Simulation summary

formula	symmetry	case	method	PBEsol work of adhesion Wad of the interface with Mg(0001) [J m-2]	wetting ratio with the magnesium (0001) surface calculated using the PBEsol functional
Th2CBr	P63/mmc	partner: Mg(0001)	PBEsol	1.41	1.12